Compound  Symmetry  Functional  Density of states within about 0.4 eV of the Fermi energy [states/eV per atom]
CoNi3Ge8  P4/mmm  LDA  0.376
monoclinic Nb6CN5  P2/m, monoclinic  PBE  0.430